Simulation summary

PbZrO3 (Pnma) by r²SCAN → net magnetic moment μ 0.00 μB per atom
Fe4AsP3 (Pm) by r²SCAN → net magnetic moment μ 0.00 μB per atom
CoRuSi2 (P21) by r²SCAN (remark: the magnetic order is undecided) → net magnetic moment μ 0.00 μB per atom
Ag15GaAl16Te8S24 (P1) by r2SCANh → net magnetic moment μ 0.00 μB per atom
Os5Si4 (R-3m) by r²SCAN → net magnetic moment μ 0.00 μB per atom
MgCuP (Pnma) by r2SCAN+rVV10 → net magnetic moment μ 0.00 μB per atom
Sr2Pt2Al (Immm) by GGA-PBEsol → net magnetic moment μ 0.00 μB per atom
Cs3Li2CuTe3 (P-1) by r2SCAN+rVV10 → net magnetic moment μ 0.00 μB per atom
CsSc2W6Si6N18 (Amm2) by r²SCAN → net magnetic moment μ 0.00 μB per atom
spinel CuRh2S4 (Fd-3m) by r²SCAN → net magnetic moment μ 0.00 μB per atom
Cu5Al (P-62m) by r²SCAN → net magnetic moment μ 0.00 μB per atom
TlSc3Ta11C7S14 (R3) by r²SCAN → net magnetic moment μ 0.00 μB per atom